Computed values

Formula & Symmetry & Functional & Formation energy per atom [eV per atom] \\
\hline
rhombohedral ordered Ba0.5Sr0.5O & R-3m, no. 166 & HSE06 hybrid DFT & -2.64 \\
tetragonal SrZn3ZrN4 & P42/m, no. 84 & r2SCAN meta-GGA & -0.73 \\